Al2BeC2 [I-42d, No. 122]; GGA-PBEsol; E_form: -0.1 eV/atom
TlHg2Ca4NaC16 [P-3m1, No. 164]; r²SCAN+rVV10; computed band gap: 0.0 eV
Y12ScMg45 [R3m]; r²SCAN; K_0: 44 GPa
AlZrSc3Si2Te [Cmcm, No. 63], (010) face; r²SCAN+rVV10; surface energy: 0.3 J/m²
Zr2CsI5 [P-1, No. 2]; r²SCAN+rVV10; net spin moment: 0.0 μB per atom
Al15Cu3TeS23 [P1, No. 1]; r²SCAN+rVV10; atomic volume: 21 Å³/atom
ordered LiSrGa0.5Al0.5N2 [P-1, No. 2]; r²SCAN; net spin moment: 0.0 μB per atom
V3NbO10 [P2_1, No. 4], compare: mixture; GGA-PBEsol; GGA-PBEsol atomic volume: 15.51 Å³/atom; energy of formation ΔE_f (GGA-PBEsol): -2.431 eV/atom
Sn2TeI2 [R-3m]; HSE06+D3; net spin moment: 0.0 μB per atom
Zn2Pd6B [Fm-3m, No. 225]; r²SCAN; E_form: -0.4 eV/atom
HgHf2Mg2B7 [P-3m1, No. 164]; r²SCAN; atomic volume: 11 Å³/atom
Si5S2 [P-4m2, No. 115]; r²SCAN+D4; shear modulus μ: 27 GPa; modulus of elasticity: 65 GPa
Sn4Cd4Li8S15 [Pm, No. 6]; r²SCAN; atomic volume: 23 Å³/atom
Cu5Pt6As [Immm, No. 71]; r²SCAN; K_0: 207 GPa
SrBaC3 [P2_1/m, No. 11]; HSE; computed smallest direct gap: 0.79 eV; computed band gap in the presence of spin-orbit coupling: 0.79 eV
Ag2Cd7S8 [I-4m2], (112) surface; r²SCAN+rVV10; surface energy: 0.5 J/m²
YAgCs2Br4Cl2 [I4/mmm, No. 139], (101) face; r²SCAN+rVV10; IP: 6.2 eV
Li11N4H [P6_3mc, No. 186]; r²SCAN; shear modulus μ: 40 GPa; modulus of elasticity: 98 GPa
Sn2RhNiCo2Mn2 [R3m, No. 160], neutral point defect V_Co; r²SCAN; vacancy-induced change in total magnetic moment: -2.39 μ_B
Ta2N3 [P-3m1, No. 164]; r²SCAN; net spin moment: 0.0 μB per atom
AlGeTaO6 [Pbcn]; r²SCAN; atomic volume: 10 Å³/atom
GaZn23Ni34NaGe5 [Cmmm, No. 65]; r²SCAN; net spin moment: 0.0 μB per atom
VAlLa2O6 [C2/m, No. 12]; r²SCAN+U; calculated density: 6.50 g/cm3; energy relative to competing phases: 9 meV atom⁻¹
TaS2 [P-6c2, No. 188]; r²SCAN+rVV10 (remark: the magnetic order is undecided); net spin moment: 0.0 μB per atom
Ga2AgLiO4 [P6_3/mmc, No. 194]; r²SCAN; calculated density: 6.38 g/cm3; energy relative to competing phases: 21 meV atom⁻¹; cohesive energy of the solid: 4.48 eV/atom
RhSn12Ge2TaO32 [Fmmm]; HSE; computed band gap in the presence of spin-orbit coupling: 2.08 eV; calculated density: 7.07 g/cm3; energy relative to competing phases: 36 meV atom⁻¹
rhombohedral BaTiO3 [R3m]; r²SCAN; calculated density: 5.94 g/cm3; energy relative to competing phases: -41 meV atom⁻¹; cohesive energy of the solid: 6.46 eV/atom [experiment: BaTiO3 (P4mm): density = 6.017 g/cm³]
ordered CdIn1.2Al0.8S4 [I-4, No. 82]; r²SCAN+rVV10; K_0: 39 GPa
Ti12Hf [P6_3/m, No. 176], (0001) face; RPBE (remark: on (0001), next to Hf); dissociation barrier of adsorbed H2O (RPBE): 0.33 eV; transition-state energy E_TS for dissociative adsorption of H2O with the RPBE functional: -0.35 eV
TaRuO5 [Cc, No. 9]; r²SCAN; calculated density: 7.56 g/cm3; energy relative to competing phases: 35 meV atom⁻¹; cohesive energy of the solid: 6.09 eV/atom
Zn7GeS8H8Cl8 [P1, No. 1]; r²SCAN; atomic volume: 21 Å³/atom
ZnRhP [Pnma, No. 62], (001) face; r²SCAN; electron work function: 4.5 eV